Computed values

Calculations on a loss peak (mostly the O-H stretch of weakly hydrogen-bonded OH bonded to Si; the lower in wavenumber of 2 such) in the infrared difference spectrum (after less before, reacting groups only, field normal to the surface, 20 cm-1 line width) of the step O-HfI3* + H2S → O-HfI2(SH)* + HI (earlier: HfI4 binds at O-H and loses I as HI) on OH-terminated α-cristobalite SiO₂(101) with 4.9 single Si-OH groups per nm² (cell covering 1.6 square nanometres) with r2SCAN+rVV10 (remark: not checked against measurements; the product may have lower forms) yield an IR int. loss (normalized per cell, height-matched single line) of 120 km/mol.